Within LAK on r²SCAN geometries, an In atom (neighbours O at 2.09, 2.10 and 2.15 Å; H at 1.75 Å; nearest metal Ga at 3.05 Å; 1.75 Å from the defect) at an O vacancy holding one H (charge 0; as H on metal; the missing O was bonded to 2 In and 2 Zn; nearest metals In at 2.1 Å, Zn at 2.4 Å, In at 2.4 Å, Zn at 2.6 Å and Ga at 4.1 Å) in low-density amorphous InGaZnO4 (5.24 g/cm³) (remark: a learned potential made the glass; this form is never the stable one in HSE06) is found to have a N_s↑ − N_s↓ in the atom's PAW sphere of 0.031 electrons, an atomic p spin population (PAW sphere) of 0.022 electrons and an on-site d spin population (PAW sphere) of 0.000 electrons.

Within LAK on r²SCAN geometries, an H atom (neighbours Ga at 1.66 Å (which has 3 O), Zn at 1.70 Å (3 O); nearest O at 2.67 and 2.81 Å) at an O vacancy holding one H (charge 0; as H on metal; the missing O was bonded to 1 Ga and 2 Zn; nearest metals Ga at 1.8 Å, Zn at 2.1 Å, Zn at 2.7 Å, Zn at 2.8 Å and Zn at 3.7 Å) in amorphous In-Ga-Zn oxide (In:Ga:Zn = 1:1:2) (remark: a learned potential made the glass; it may ionize in a larger cell; this form is never the stable one in HSE06) is found to have a N_s↑ − N_s↓ in the atom's PAW sphere of 0.004 electrons.

An O atom (neighbours Zn at 1.91 Å (which has 4 O), Zn at 1.97 Å (4 O), Zn at 2.01 Å (4 O), Ga at 2.15 Å (5 O); 2.49 Å from the defect) at interstitial H (charge 0; as H on metal; nearest metals Zn at 1.7 Å, In at 2.0 Å, Zn at 2.8 Å, Zn at 2.9 Å and Zn at 3.0 Å) in amorphous InGaZnO_x (In/Ga/Zn molar ratio 2/1/3) was studied in HSE06 on r²SCAN geometries (remark: a learned potential made the glass; the structure isn't a minimum in HSE06; this form is never the stable one in HSE06), where its N_s↑ − N_s↓ in the atom's PAW sphere equals 0.003 electrons and its atomic p spin population (PAW sphere) equals 0.085 electrons.

An O atom (neighbours Ga at 1.86 Å (which has 4 O), In at 2.13 Å (4 O), In at 2.44 Å (6 O), In at 2.44 Å (6 O); 2.93 Å from the defect) at an O vacancy (charge +1; the missing O was bonded to 3 In and 1 Ga; nearest metals In at 1.9 Å, In at 2.3 Å, In at 2.5 Å, Ga at 2.8 Å and In at 3.8 Å) in amorphous InGaZnO_x (In/Ga/Zn molar ratio 3/2/1) was studied in r2SCAN meta-GGA (remark: a learned potential made the glass; it may ionize in a larger cell; this form is never the stable one in HSE06), where its N_s↑ − N_s↓ in the atom's PAW sphere equals 0.006 electrons and its atomic p spin population (PAW sphere) equals 0.057 electrons.

Within HSE06 on r²SCAN geometries, an O atom (neighbours Ga at 1.92 Å (which has 4 O), In at 2.23 Å (4 O), In at 2.23 Å (6 O); 3.18 Å from the defect) at an O vacancy holding one H (charge 0; as H on metal; the missing O was bonded to 1 In and 2 Ga; nearest metals In at 1.5 Å, Ga at 1.8 Å, Zn at 2.3 Å, Ga at 2.8 Å and Zn at 3.7 Å) in amorphous In-Ga-Zn oxide (In:Ga:Zn = 1:2:1) (remark: a learned potential made the glass; this form is never the stable one in HSE06) is found to have a N_s↑ − N_s↓ in the atom's PAW sphere of 0.005 electrons and an atomic p spin population (PAW sphere) of 0.086 electrons.

Within r2SCAN meta-GGA, a Zn atom (neighbours O at 2.00, 2.00, 2.02 and 2.36 Å; nearest metal Zn at 2.73 Å; 2.25 Å from the defect) with the most spin in its sphere at an O vacancy (charge +1; the missing O was bonded to 4 Zn; nearest metals Zn at 1.8 Å, Zn at 2.2 Å, Zn at 2.2 Å, Zn at 2.5 Å and Zn at 3.3 Å) in amorphous Ga-Zn oxide (Ga:Zn = 1:2) (remark: a learned potential made the glass; it may ionize in a larger cell; this form is never the stable one in HSE06) is found to have a N_s↑ − N_s↓ in the atom's PAW sphere of 0.043 electrons, an atomic p spin population (PAW sphere) of 0.023 electrons and an on-site d spin population (PAW sphere) of 0.011 electrons.

Within LAK on r²SCAN geometries, an In atom (neighbours O at 2.08, 2.08, 2.11 and 2.14 Å; H at 1.97 Å; nearest metal In at 3.00 Å; 1.97 Å from the defect) at interstitial H (charge 0; as H on metal; nearest metals Zn at 1.9 Å, In at 2.0 Å, Ga at 2.6 Å, In at 2.9 Å and Zn at 3.0 Å) in amorphous In-Ga-Zn oxide (In:Ga:Zn = 3:1:2) (remark: a learned potential made the glass; the structure isn't a minimum in HSE06; this form is never the stable one in HSE06) is found to have a N_s↑ − N_s↓ in the atom's PAW sphere of -0.007 electrons, an atomic p spin population (PAW sphere) of 0.002 electrons and an on-site d spin population (PAW sphere) of 0.021 electrons.

Within r2SCAN meta-GGA, an O atom (neighbours Ga at 1.84 Å (which has 4 O), Ga at 1.86 Å (3 O), Zn at 1.94 Å (4 O); 3.36 Å from the defect) at an O vacancy holding one H (charge 0; as H on metal; the missing O was bonded to 3 Ga; nearest metals Ga at 1.7 Å, Ga at 2.2 Å, Ga at 2.3 Å, Zn at 3.2 Å and Ga at 3.5 Å) in amorphous GaZnO_x (Ga/Zn = 5/1) (remark: a learned potential made the glass; this form is never the stable one in HSE06) is found to have a N_s↑ − N_s↓ in the atom's PAW sphere of 0.008 electrons and an atomic p spin population (PAW sphere) of 0.050 electrons.

Within LAK on r²SCAN geometries, a Zn atom (neighbours O at 1.92, 1.97, 2.00 and 2.00 Å; nearest metal Ga at 3.08 Å; 4.64 Å from the defect) at an O vacancy (charge +1; the missing O was bonded to 1 Ga and 2 Zn; nearest metals Ga at 1.8 Å, Zn at 1.9 Å, Zn at 2.6 Å, Zn at 2.8 Å and Zn at 2.9 Å) in amorphous GaZnO_x (Ga/Zn = 1/5) (remark: a learned potential made the glass; this form is never the stable one in HSE06) is found to have a N_s↑ − N_s↓ in the atom's PAW sphere of 0.003 electrons, an atomic p spin population (PAW sphere) of 0.003 electrons and an on-site d spin population (PAW sphere) of 0.001 electrons.

An H atom (neighbours Ga at 2.07 Å (which has 5 O), Ga at 2.07 Å (4 O); nearest O at 2.23 and 2.26 Å) with the most spin in its sphere at interstitial H (charge 0; as H on metal; nearest metals Ga at 2.1 Å, Ga at 2.1 Å, Ga at 2.6 Å, Ga at 3.0 Å and Ga at 3.1 Å) in amorphous InGaO_x (In/Ga = 1/5) was studied in r2SCAN meta-GGA (remark: a learned potential made the glass; this form is never the stable one in HSE06), where its N_s↑ − N_s↓ in the atom's PAW sphere equals 0.312 electrons.

Within LAK on r²SCAN geometries, an H atom (neighbours Ga at 1.83 Å (which has 4 O); nearest O at 2.64 and 2.74 Å; H at 0.908 Å) at an O vacancy holding two H (charge +1; as H2; the missing O was bonded to 1 In and 2 Ga; nearest metals Ga at 2.1 Å, In at 2.5 Å, Ga at 2.6 Å, Ga at 2.9 Å and Ga at 3.4 Å) in amorphous InGaZnO_x (In/Ga/Zn molar ratio 1/4/1) (remark: a learned potential made the glass; this form is never the stable one in HSE06) is found to have a N_s↑ − N_s↓ in the atom's PAW sphere of 0.031 electrons.

Within r2SCAN meta-GGA, a Zn atom (neighbours O at 1.90, 1.99, 2.03 and 2.09 Å; nearest metal Ga at 3.03 Å; 4.69 Å from the defect) at an O vacancy holding one H (charge 0; as H on metal; the missing O was bonded to 1 In, 1 Ga and 1 Zn; nearest metals Zn at 1.9 Å, In at 2.2 Å, Ga at 2.9 Å, Zn at 3.3 Å and Zn at 3.7 Å) in amorphous In-Ga-Zn oxide (In:Ga:Zn = 1:3:2) (remark: a learned potential made the glass; this form is never the stable one in HSE06) is found to have a N_s↑ − N_s↓ in the atom's PAW sphere of 0.003 electrons, an atomic p spin population (PAW sphere) of 0.003 electrons and an on-site d spin population (PAW sphere) of 0.002 electrons.

A Zn atom (neighbours O at 1.94, 2.00, 2.11, 2.28 and 2.41 Å; nearest metal Ga at 2.93 Å; 4.37 Å from the defect) at an O vacancy (charge +1; the missing O was bonded to 2 Ga and 1 Zn; nearest metals Ga at 1.8 Å, Zn at 2.2 Å, Ga at 2.3 Å, Zn at 3.1 Å and Ga at 3.1 Å) in amorphous InGaZnO_x (In/Ga/Zn molar ratio 1/3/6) was studied in HSE06 on r²SCAN geometries (remark: a learned potential made the glass; it may ionize in a larger cell; this form is never the stable one in HSE06), where its N_s↑ − N_s↓ in the atom's PAW sphere equals 0.004 electrons, its atomic p spin population (PAW sphere) equals 0.000 electrons and its on-site d spin population (PAW sphere) equals 0.000 electrons.

Within HSE06 on r²SCAN geometries, an H atom (neighbours Ga at 1.58 Å (which has 2 O); nearest O at 2.26 and 2.66 Å) at an O vacancy holding one H (charge 0; as H on metal; the missing O was bonded to 2 Ga; nearest metals Ga at 1.2 Å, Ga at 2.2 Å, Ga at 3.2 Å, Ga at 3.5 Å and Ga at 3.5 Å) in a-Ga2O3 (remark: a learned potential made the glass; this form is never the stable one in HSE06) is found to have a N_s↑ − N_s↓ in the atom's PAW sphere of 0.073 electrons.

Within LAK on r²SCAN geometries, an H atom (neighbours In at 1.78 Å (which has 4 O); nearest O at 2.45 and 2.47 Å) at an O vacancy holding one H (charge 0; as H on metal; the missing O was bonded to 2 In and 2 Zn; nearest metals In at 2.0 Å, Zn at 2.0 Å, In at 2.2 Å, Zn at 2.7 Å and Ga at 3.6 Å) in amorphous InGaZnO_x (In/Ga/Zn molar ratio 5/1/6) (remark: a learned potential made the glass; this form is never the stable one in HSE06) is found to have a N_s↑ − N_s↓ in the atom's PAW sphere of 0.016 electrons.